With DFT-r2SCAN, we obtain for a neutral missing Ga atom (v(Ga)) in tetragonal GaIn4Hf2 (P4/mbm) (28-atom host supercell) a spectral reflectance at 589 nm of 53.65 %, a 589 nm refractive index of 3.292, an absorption index k at 589 nm of 3.161, a 193 nm refractive index of 0.984 and an absorption index k at 193 nm of 2.549. With DFT-PBEsol, we obtain for orthorhombic BiGaSn3In3 (Pmm2) a spectral reflectance at 589 nm of 85.26 %, a 589 nm refractive index of 1.778, an absorption index k at 589 nm of 6.366, a 193 nm refractive index of 0.214 and an absorption index k at 193 nm of 1.949. Calculations on PdCoNiAuIn6 (Pm) with BEEF-vdW yield a spectral reflectance at 589 nm of 60.70 %, a 589 nm refractive index of 3.462, an absorption index k at 589 nm of 3.915, a 193 nm refractive index of 0.887 and an absorption index k at 193 nm of 1.980. With DFT-r2SCAN, we obtain for a neutral missing B atom (v(B)) (site 1 of 3) in orthorhombic MoNbTa2B4 (Amm2) (24-atom host supercell) a spectral reflectance at 589 nm of 56.02 %, a 589 nm refractive index of 3.498, an absorption index k at 589 nm of 3.403, a 193 nm refractive index of 1.998 and an absorption index k at 193 nm of 2.383. With DFT-HSE06, we obtain for monoclinic Sn3Ba4TeS12 (Pm) (remark: doubtful: the result may have an error that comes from the set-up or the analysis) a spectral reflectance at 589 nm of 27.53 %, a 589 nm refractive index of 3.208 and an absorption index k at 589 nm of 0.023. With DFT-r2SCAN, we obtain for cubic GaNi2V (Fm-3m) (remark: doubtful: two programs disagree under PBEsol) a spectral reflectance at 589 nm of 54.37 %, a 589 nm refractive index of 5.041, an absorption index k at 589 nm of 2.774 and an absorption index k at 193 nm of 1.846. With DFT-PBEsol, we obtain for B2 MnNi a spectral reflectance at 589 nm of 47.92 %, a 589 nm refractive index of 3.340, an absorption index k at 589 nm of 2.611, a 193 nm refractive index of 1.014 and an absorption index k at 193 nm of 1.522. Calculations on cubic GaRhLi2 (F-43m) with DFT-PBEsol yield a spectral reflectance at 589 nm of 67.38 %, a 589 nm refractive index of 1.643, an absorption index k at 589 nm of 3.628 and an absorption index k at 193 nm of 1.164. With WC, we obtain for a K-on-Sr substitution (K(Sr)) in cubic InAu4Sr (F-43m) (25% K substitution) (remark: doubtful: the k-mesh, or the interpolation on it, may be too coarse) a spectral reflectance at 589 nm of 69.89 %, a 589 nm refractive index of 1.695 and an absorption index k at 589 nm of 3.906. With HSE03, we obtain for monoclinic Zr2SeS (Pc) a spectral reflectance at 589 nm of 47.45 %, a 589 nm refractive index of 3.249 and an absorption index k at 589 nm of 2.584. Calculations on Mg4Hf3ZrRh4Ga4 (P-43m) with rSCAN (remark: doubtful: the k-mesh, or the interpolation on it, may be too coarse) yield a spectral reflectance at 589 nm of 40.66 %, a 589 nm refractive index of 2.854 and an absorption index k at 589 nm of 2.094. With SCAN, we obtain for cubic CdMg7Si4 (P-43m) a spectral reflectance at 589 nm of 46.96 %, a 589 nm refractive index of 5.320, an absorption index k at 589 nm of 0.421, a 193 nm refractive index of 0.504 and an absorption index k at 193 nm of 2.204.